Computed values

Task: estimate the r2SCAN meta-GGA result for Ga₃PtNi₂ [Cmmm] (element: He).
Answer: avg. E_bind per interstitial He atom -1.42 eV and relative volume change on filling with helium 8.1 %